{"compound": "monoclinic WNb2SeS5", "space_group": "Cm", "method": "r²SCAN+rVV10", "shear modulus [GPa]": 33.5, "Young's modulus [GPa]": 83.1, "Poisson ratio": 0.24, "density [g/cm³]": 5.77, "hydrostatic bulk modulus [GPa]": 39.6, "universal anisotropy index": 5.9}
{"compound": "monoclinic ZnNi2Mg3La2", "space_group": "Cm", "method": "DFT-r2SCAN", "colour CIELAB (L*)": 82, "colour CIELAB (a*)": -1, "colour CIELAB (b*)": 1, "colour CIELAB (C*)": 1}
{"compound": "Zr2Rh3Zn", "space_group": "P-3m1", "method": "DFT-r2SCAN", "permittivity at 633 nm (ε1)": 4.3, "permittivity at 633 nm (ε2)": 13}
{"compound": "orthorhombic SnAg2SiS4", "space_group": "Pmn21", "method": "DFT-r2SCAN", "electron mass (along c) [m_e]": 0.47, "electron mass (along a) [m_e]": 0.72, "electron mass (along b) [m_e]": 0.98}